## C13H14Cl2SiZr (space group P-1)
r2SCAN+rVV10 results
effective mass of electrons at an angle of 16° to the crystallographic b axis: 4.5 mₑ
conduction-band effective mass at 16° from the a axis: 5.2 mₑ
effective mass of electrons at an angle of 8° to the normal of the ab plane: 15 mₑ

## Cs₃TmSc₂Te₆ (space group C2/m)
r2SCAN+rVV10 results
electron effective mass along [100]: 0.50 mₑ
electron effective mass along [010]: 0.50 mₑ
m_e* (⊥ ab): 0.76 mₑ

## Cs₃AuHF (space group P2₁/m)
r2SCAN+rVV10 results
electron effective mass along [010]: 0.36 mₑ
m_e* (⊥ ab): 0.84 mₑ
electron effective mass along [100]: 1.0 mₑ

## allochalcoselite (PbCu₆O₂(SeO₃)₂Cl₅)
r2SCAN+rVV10 results
electron effective mass along [010]: 2.4 mₑ
electron effective mass m* parallel to the reciprocal axis a*: 17 mₑ
electron effective mass along c: 23 mₑ